DFT results

Task: estimate the PBEsol result for Ba2SbVO6 [Fm-3m, #225].
Answer: volume per atom 13.2 Å^3/atom

Task: estimate the PBE result for RuCoCu2 [Fm-3m, #225] (fixed RuCoAl2 cell).
Answer: total magnetic moment per atom 0.77 Bohr magnetons per atom